GeSi₂O₆ (space group C2, monoclinic), (001) in-plane biaxial strain of -3% by PBEsol => computed min. direct gap 4.884 eV
YInN₂ (space group R3̄m, rhombohedral), at the lattice parameters of ScInN₂ by LAK => computed min. direct gap 1.764 eV
PtAsF (space group P3m1), at 2 GPa by r²SCAN => computed min. direct gap 1.656 eV
stishovite-type BeF₂ by GW (G₀W₀@PBE) => computed min. direct gap 12.81 eV